Simulation summary

Formula, Symmetry, Functional, DOS within ~0.2 eV of EF [states/eV per atom]
IrAlCu₆ intermetallic, P4/mmm, r2SCAN+SOC, 0.252